Formula, Space group, System, Theory, Remark, Result
a-In–Ga–Zn–O with cation ratio In:Ga:Zn = 3:1:1, -, "O atom (neighbours Ga at 1.93 Å (which has 5 O), In at 2.07 Å (6 O), In at 2.19 Å (6 O)), no defects, quench #7, broadening = 1 eV, energy calibrated to expt. ZnO peak", r2SCAN with half a core hole, not checked against measurements; a learned potential made the glass, absolute height of the 1st of 3 peaks in the oxygen K-edge absorption spectrum 0.98 Mb; X-ray absorption cross-section σ at the 2nd of 3 O K-edge peaks 0.87 Mb; O K-edge absorption cross section at the 3rd of 3 peaks 0.73 Mb
adsorbate-free Co (0001) facet, -, "C atom (bonded to H, 2 C and Hf; one of 10 alike) of intact adsorbed HfCp2Cl2, adsorption density 1.19 nm⁻²", PBEsol ΔSCF on r2SCAN+rVV10 geometries, "not checked against measurements; the hole is probably overscreened in this small cell; a charge-transfer final state, so the main line may lie higher", "core-level C 1s binding-energy shift (relative to C bonded to H, 2 C and Hf in gaseous HfCp2Cl2, after adding the adsorbate-free surface's work function) -0.43 eV"
gallium nitride GaN, -, "P_N-Fe_Ga pair, charge -1, spin 2, about Cs symmetry, nucleus: P with 3 Ga at 2.20 Å and 1 Fe at 2.25 Å, part of the defect, 2.25 Å from the atom with the most spin", DD-PBE0 on HSE06 geometries, the isotropic part lacks core polarization, ³¹P Fermi contact hyperfine constant 59.6 MHz; dipolar ³¹P hyperfine coupling T (A∥ = A_iso + 2T) 4.51 MHz
zinc oxide ZnO, -, "Ir_Zn, charge 0, spin 3/2, about C3v symmetry, nucleus: Zn with 4 O at 1.96 to 1.98 Å, 3.26 Å from the atom with the most spin, mean of 6 alike", HSE06, -, zinc-67 nuclear quadrupole coupling constant (NQCC) -3.22 MHz; asymmetry parameter η 0.17; Voronoi spin population of the atom 0.008 electrons; net s-electron spin within the atom's projector augmented-wave sphere -0.001 electrons; d-projected spin magnetization within the atom's PAW sphere 0.004 electrons
Si, -, "Bi_Si, defect charge 0, electron spin 1/2, local symmetry close to T_d", r2SCAN on HSE06 geometries, the cell is far too small for this state, integrated spin density summed over all Bi sites 0.00 electrons; integrated spin density summed over all Si sites 1.00 electrons
monoclinic HfO2, P21/c, "C on O's site next to Nb on Hf's site, charge -2, spin 1/2, on the O site with 4 Hf at a mean 2.20 Å, about C1 symmetry, nucleus: O with 3 Hf at 2.12 to 2.14 Å and 1 Nb at 2.36 Å, 2.36 Å from the atom with the most spin", PBEsol on HSE06 geometries, -, isotropic part of the ¹⁷O hyperfine tensor -4.71 MHz; A_dip(¹⁷O) (A∥ = A_iso + 2A_dip) -1.76 MHz; quadrupolar coupling constant χ of oxygen-17 -0.63 MHz; Voronoi spin population of the atom 0.017 electrons
beta-Ga2O3, C2/m, "Ag on Ga's site, charge 0, spin 1, on the Ga site with 6 O at a mean 2.00 Å, about Cs symmetry, nucleus: O with 3 Ga at 1.86 to 2.05 Å and 1 Ag at 2.18 Å, 2.18 Å from the atom with the most spin, mean of 2 alike", PBEsol on HSE06 geometries, -, isotropic part of the ¹⁷O hyperfine tensor -24.4 MHz; A_dip(¹⁷O) (A∥ = A_iso + 2A_dip) -13.0 MHz; quadrupolar coupling constant χ of oxygen-17 -2.15 MHz; Voronoi spin population of the atom 0.158 electrons
one oxygen atom introduced into the amorphous Cu50Ta50 structure, -, "in one cell, at the highest saddle of the easiest endless path, with nearby atoms Ta 1.98, Cu 2.02, Ta 2.06, Ta 2.18, Ta 2.46 Å away, without zero-point energy", r2SCAN, not checked against measurements; for H in metallic glasses such barriers are mostly above the measured ones; a learned potential made the glass, permeation activation energy E_P per atom relative to O2 gas in its triplet state -2.05 eV